| Compound | Symmetry | Case | Method | Remark | Calculated smallest direct gap [eV] |
|---|---|---|---|---|---|
| In4N3P | Cm, monoclinic | +2.4% biaxial strain in the (001) plane | mBJ | doubtful: the gap is so narrow that the bands may be crossed or inverted | 0.139 |
| K2SeF2Cl4 | I4/mmm, tetragonal | - | DD-RSH-CAM | - | 5.150 |
| ordered Hf0.75Ti0.25O2 | Pmmm, orthorhombic | at 4.5 GPa | HSE06 | - | 3.219 |
| KCdPS4 | I-4 | - | LDA | - | 2.897 |